Simulation summary

[DFT-PBEsol] In₃Sr (Pm3̄m, #221): magnetic moment = 0.00 μB per atom